r2SCAN+rVV10 predicts that B1 F6 H1 Rb2 (space group R3m) has a total magnetic moment per atom of 0.00 μ_B/atom. GGA-PBE gives H1 Ru1 Zr2 (space group I4/mcm) a total magnetic moment per atom of 0.00 μ_B/atom. r²SCAN gives La1 N2 O1 Ta1 (space group C2) a total magnetic moment per atom of 0.00 μ_B/atom. LDA gives LiSbTe (space group F-43m) a total magnetic moment per atom of 0.00 μ_B/atom. r²SCAN predicts that Hg1 Ru1 Zn2 (space group Fm-3m) has a total magnetic moment per atom of 0.00 μ_B/atom. r²SCAN gives Ba1 Cs1 H6 Rh1 (space group F-43m) a total magnetic moment per atom of 0.00 μ_B/atom. GGA-PBEsol gives CuPSe3 (space group R-3) a total magnetic moment per atom of 0.00 μ_B/atom. r2SCAN+rVV10 gives Ga1 In1 S3 (space group P3m1) a total magnetic moment per atom of 0.00 μ_B/atom. r²SCAN gives Ca1 N2 Se2 Th2 (space group R-3m) a total magnetic moment per atom of 0.00 μ_B/atom. HSE predicts that Li1 O2 Ta1 (space group P63/mmc) has a total magnetic moment per atom of 0.00 μ_B/atom. r²SCAN predicts that Li2ScCuSb2 (space group P3m1) has a total magnetic moment per atom of 0.00 μ_B/atom. r²SCAN predicts that Ba2 F6 Mg1 (space group Fm-3m) has a total magnetic moment per atom of 0.00 μ_B/atom. r2SCAN+rVV10 predicts that Au1 Sb1 Yb1 (space group P63mc) has a total magnetic moment per atom of 0.00 μ_B/atom. r²SCAN gives Be1 C1 N2 (space group Cmc21) a total magnetic moment per atom of 0.00 μ_B/atom. r²SCAN predicts that As1 Pd4 (space group P-421c) has a total magnetic moment per atom of 0.00 μ_B/atom. r2SCAN+rVV10 predicts that Ba1 H1 O3 P1 (space group R3m) has a total magnetic moment per atom of 0.00 μ_B/atom. r2SCAN+rVV10 predicts that N1 Na1 Pd1 (space group P4/mmm) has a total magnetic moment per atom of 0.00 μ_B/atom. r²SCAN predicts that CsPd2H4 (space group P4/mmm) has a total magnetic moment per atom of 0.00 μ_B/atom. r²SCAN gives Al4Si9P3 (space group P-4m2) a total magnetic moment per atom of 0.00 μ_B/atom. r²SCAN gives La3 Pd4 (space group R-3) a total magnetic moment per atom of 0.00 μ_B/atom. r2SCAN+D3 gives Si3H (space group P-3m1) a total magnetic moment per atom of 0.00 μ_B/atom. r2SCAN+rVV10 predicts that Cs2 Te2 (space group Cmmm) has a total magnetic moment per atom of 0.00 μ_B/atom. r²SCAN predicts that Hf1 N4 Sc1 Ti2 (space group R3m) has a total magnetic moment per atom of 0.00 μ_B/atom. r2SCAN+rVV10 gives Be3 Ni2 Y1 (space group P6/mmm) a total magnetic moment per atom of 0.00 μ_B/atom.